First-principles data

[r2SCAN meta-GGA] Sr2OsO6 (space group P-3), Na_Sr defect, substituted fraction x = 1/6: calculated widest gap near the Fermi level = 0.635 eV, calculated gap between filled and empty levels = 0.000 eV